Computed values

Formula; Symmetry; System; Theory; Remark; Cell spin magnetic moment [Bohr magnetons]; max. atomic spin moment ms [Bohr magnetons]
tetragonal perovskite F₃KMn; I4/mcm; Fe_Mn, 1 of 8 replaced; AM05; -; 1; 4.479
Mo₂S₃Te₅W₂; P3m1; Nb_W (next to 6 Te), 25% Nb substitution; SCAN; doubtful: the moment doesn't fit the electron count, so bands are partly filled on this k-mesh; 0.732; 0.433